First-principles data

r2SCAN+rVV10 gives tetragonal KN3(112) on stannite Ag2ZnSnS4(001) a work of separation of 0.465 J/m², a shortest distance across of 2.39 Å and an interface dipole of -0.990 eV.
r2SCAN+rVV10 gives C2/c CaAl4O7(110) on P4/nmm BiOF(001) a work of separation of 1.29 J/m², a shortest distance across of 1.75 Å and an interface dipole of 0.190 eV.